Calculated properties

Crystal & Symmetry & Theory & Result \\
\hline
ScAgGa2 & Fm-3m, cubic & DFT-PBEsol & enthalpy of formation -0.4 eV atom⁻¹ \\
NaLi2ScP2 & P-3m1, trigonal & DFT-PBEsol & lowest zone-center optical phonon frequency (negative if imaginary) 94.31 cm⁻¹ \\
Y2HfIn2 & Immm, orthorhombic & DFT-PBEsol & density of electronic states g(E) within roughly 0.2 eV on either side of the Fermi level 1.064 states/eV per atom; arithmetic mean of the Voigt and Reuss shear moduli 36.21 GPa; Hill Young's modulus EH 92.87 GPa; direction-averaged ωp 3.035 eV; mean ρ0 × λ over crystal directions 17.50 10⁻¹⁶ Ω m²; isotropic Poisson ratio (VRH) 0.282 \\
Ca3SSe2 & P-3m1, trigonal & DFT-r2SCAN & computed direct band gap 3.388 eV \\